Calculated properties

| Compound | System | Functional | Hirshfeld partial charge on the Rh atom of the first reactant [e] | N-N bond length (reacting bond, second reactant) [angstrom] | Second-reactant N–N Mayer bond order for the bond that reacts | Hirshfeld partial charge on N at the reaction site of the second reactant [e] |
|---|---|---|---|---|---|---|
| gas-phase oxidative addition Rh(hfac)(CO)2 + N2H4 → Rh(hfac)(NH2)2(CO)2 | hfac: hexafluoroacetylacetonate | ωB97X-D3(BJ) | 0.25 | 1.42 | 1.08 | -0.23 |